Simulation summary

Compound  Space group  Case  Method  Remark  Result
Mn substituting for Al at the coincidence interface of Al3Sc(111) with N-terminated WC-type TaN(0001)  -  most stable site, one solute atom per 0.87 nm², matched at 1:4 surface cells, rotated by 0°, TaN strained by -1.6% and -1.6%  r²SCAN  an idealized interface, with no sites tried inside the TaN  minimum Mn-N distance from the solute 2.11 Å; minimum Mn-Al distance from the solute 2.84 Å; minimum Mn-Sc distance from the solute 2.88 Å; q_Bader of the Mn solute 0.33 e; Hirshfeld magnetic moment on the Mn solute atom 3.56 μB; Voronoi polyhedral volume of the Mn solute atom 13.1 Å³
wurtzite AlN  P63mc  Be on Al's site next to Ge on Al's site, charge +1, C1 symmetry, local vibrational mode: the only one, in a phonon gap  r²SCAN  -  KE(defect Be)/KE(mode) 0.27; modal KE fraction (N neighbour, 1.77 Å from defect Be) 0.25; modal KE fraction (N neighbour, 1.71 Å from defect Be) 0.03; inclination to the c axis of the motion of the beryllium atom in the defect 81 °
Hf0.5Zr0.5O2:(Sc,H) in the polar Pca2₁ phase, 3.12% cation-site Sc and 1.56% anion-site H  -  stress-free, one quasi-random Zr16Hf15ScO63H cell, uniform polarization reversal through the tetragonal structure  r2SCAN+rVV10  -  transition-state volume per cation 33.49 Å³; calculated energy gap (at the transition state) 4.67 eV
amorphous GaZnO_x (Ga/Zn = 1/2)  -  Ga atom (bonded to 4 O; 3.99 Å from the defect) at interstitial H (charge +1; as a hydroxyl; nearest metals Zn at 2.2 Å, Ga at 2.5 Å, Zn at 2.5 Å, Zn at 2.9 Å and Ga at 3.0 Å)  r²SCAN  such values missed their lab check; a learned potential made the glass  gallium-71 quadrupolar coupling C_Q -12.9 MHz; quadrupole asymmetry parameter η 0.78
Ti(CH3)Cl3 + CH3OH → Ti(CH3O)(CH3)Cl2 + HCl (gas-phase protonolysis)  -  -  ωB97X-D3(BJ)  -  Δ_rS(298 K, 1 bar) -1.2 J/(mol K); ΣZPE(products) − ΣZPE(reactants) -10.7 kJ/mol
amorphous In-Ga-Zn oxide (In:Ga:Zn = 10:1:1)  -  O atom (bonded to 2 Ga and 1 Zn at 1.86 to 1.97 Å), defect-free, quenched sample 6  LAK on r2SCAN geometries  such values missed their lab check; a learned potential made the glass  ¹⁷O quadrupole coupling C_Q (eQV_zz/h) 4.32 MHz
bare monoclinic ZrO2(-111)  -  surface Zr atom (bonded to 6 O, and to C of the adsorbate; 0.7 Å below the adsorbate-free surface's top heavy atom; one of 2 alike) beside the adsorbed product of the step ZnEt* → Zn* + Et* (earlier: ZnEt2 dissociates at its bond to Et), coverage 0.75 per nm²  r2SCAN ΔSCF on r2SCAN+rVV10 geometries  its lab check passed, but had no case like this; the product may have lower forms; less sure for a transition metal in a compound  ΔE_B(Zr 3d5/2) relative to the substrate line -0.45 eV; ΔBE_initial(Zr 3d5/2) vs. substrate peak -0.43 eV; final-state contribution to the Zr 3d5/2 core-level shift relative to the substrate peak -0.02 eV
pristine Cu(100)  -  Ru atom (bonded to H and 6 C, and to 4 Cu of the surface) of intact adsorbed Ru(EtCp)2, coverage 0.99 per nm²  RPBE ΔSCF on r2SCAN+rVV10 geometries  not checked against measurements; partly dissociated, with a bond stretched by over 18%; less sure for a transition metal in a compound  core-level Ru 3d5/2 binding-energy shift (relative to Ru bonded to 10 C in gaseous Ru(EtCp)2, after adding the adsorbate-free surface's work function) -1.38 eV
hafnium oxide HfO2  Pca21, no. 29  pair made of a Ti-on-Hf substitution and a Zr-on-Hf substitution (Ti_Hf–Zr_Hf), charge -2, spin 1, about C1 symmetry, nucleus: O with 1 Zr at 2.04 Å and 2 Hf at 2.10 to 2.14 Å, 3.56 Å from the atom with the most spin  HSE06  the electron may be partly the host's own  ¹⁷O HFC principal value A_ii (lowest in magnitude) -1.95 MHz; intermediate-magnitude principal value of the ¹⁷O hyperfine tensor -2.05 MHz; principal component of A(¹⁷O) with the largest absolute value -3.86 MHz; core correction A_1c to the ¹⁷O Fermi-contact hyperfine coupling 0.32 MHz
C at the coincidence interface of Cu(111) with W(110)  -  one solute atom per 1.11 nm², matched at 10:8 surface cells, rotated by 5.3°, W strained by -0.3% and -2.3%  RPBE  not checked against measurements; an idealized interface, with no sites tried inside the W  min E_seg vs. interstitial solute in bulk Cu (E_seg < 0: segregation favored) -1.96 eV
the aqueous cleavage of the Zr-O bond of Zr(OH)3-OZr(OH)3 (a cluster model of ZrO2) by OH⁻  -  6 further explicit waters, etchant at 1 mol/L, hydrolysis  LC-ωPBE-D3(BJ)/SMD//B3LYP-D4  this method missed its lab check; includes the metal's uptake of water; the metal may hold too few waters; forms with a further bridge, which can be much lower, were left out  G_rel of the reactant complex (RC) at 25 °C, with the infinitely separated reactants set to zero -125.8 kJ/mol; Gibbs energy of activation Δ‡G from separated reactants (zirconium–oxygen bond cleavage, T = 25 °C) -81.5 kJ/mol; ΔG(separated reactants → product complex) at 25 °C -108.8 kJ/mol
β-Si3N4(0001) (NH2: 6.0 nm⁻², NH: 6.0 nm⁻²)  -  etch step (*N)2(*NH)SnF + HF(g) + H2O(g) → (*N)2SnF2···*NH2 + H2O(g) (HF adding across the Sn-N back bond (to *NH), with H2O as the proton's relay; Sn in place of the reacting Si atom), 1.50 nm² cell  HSE06-D3(BJ)//r2SCAN+rVV10 with a CCSD(T) cluster correction  r2SCAN+rVV10 missed its lab check on barriers; a lower path may exist  energy barrier from the adsorbed reactants to the transition state 1.44 eV
Hf0.75Zr0.25O2:Ge (Pca2₁, Ge on 3.12% of cation sites)  -  stress-free, one quasi-random Hf23Zr8GeO64 cell  r2SCAN+rVV10  not checked against measurements  lattice constant a 5.252 Å; unit-cell parameter b 5.019 Å; c lattice parameter 5.048 Å
diamond-cubic Ge  Fd-3m, no. 227  pair made of a substitutional Sb atom and a lattice vacancy (Sb_Ge–V_Ge), at the measured lattice, charge 0, spin 1/2, about Cs symmetry, nucleus: Ge with 4 Ge at 2.45 to 2.47 Å, 2.47 Å from the atom with the most spin  HSE06  the isotropic part lacks core polarization  germanium-73 hyperfine tensor eigenvalue closest to zero -4.33 MHz; ⁷³Ge A-tensor principal component (second largest in magnitude) -5.23 MHz; ⁷³Ge principal hyperfine coupling constant (largest in magnitude) -11.3 MHz
As2Se3 in non-crystalline form  -  reaction Se-Se + HF → Se-F + H-Se of one molecule with one Se-Se bond, mean over 3 typical bonds  r2SCAN on r2SCAN+rVV10 geometries  barely checked against measurements; a learned potential made the glass; probably about 0.2 eV too low, to judge by coupled cluster on molecules; many such bonds gave no path; at some sites the attacked bond doesn't fully break  saddle-point energy (isolated molecule + pristine glass taken as zero) 1.85 eV; reaction barrier measured from the molecule's most stable state beside the bond 2.09 eV
4H-SiC(000-1) slab whose top-layer C atoms are each capped with a single H  -  etch step (*Si)CH3 + *Si-H → *Si-*Si + CH4(g) (CH4 leaving, with a neighbour's H; once the site has reacted with 2 H2), 0.98 nm² cell  r2SCAN+rVV10  this method missed its lab check on barriers; may include the relief of strain in an etched pit; on the hexagonally stacked one of this polytype's two terraces; other bonds change too  reverse barrier from the adsorbed products 2.32 eV